Computed values

When Sr2CaMgO4 (space group I-4m2) is calculated with RPA@r2SCAN (remark: doubtful: the cell and its end members may not have kept one structure), the ΔH_mix relative to SrCaO2 (I41/amd) and SrMgO2 (I41/amd) is 27.21 meV atom⁻¹.